* TlTaS$_{3}$ in Pnma, interstitial Ta, in the growth that favours it most: r2SCAN with HSE06 band edges (remark: further charges may be stable) formation energy in the +5 charge state with the Fermi level at the valence band maximum -2.66 eV, formation energy in the +4 charge state with the Fermi level at the valence band maximum -1.68 eV, formation energy in the +3 charge state with the Fermi level at the valence band maximum -0.65 eV, formation energy in the +2 charge state with the Fermi level at the valence band maximum 0.40 eV, formation energy in the +1 charge state with the Fermi level at the valence band maximum 1.48 eV, formation energy in the 0 charge state with the Fermi level at the valence band maximum 2.57 eV
* La$_{2}$NiGa$_{10}$(101) surface in I4/mmm, top layer La, then Ga and, on the other side, top layer Ga, then Ga, Ga, Ga, Ga, Ga and Ga: DFT (r2SCAN) mean surface excess energy per unit area 1.00 J/m², mean tensile surface stress τ (in-plane average) 1.6 N/m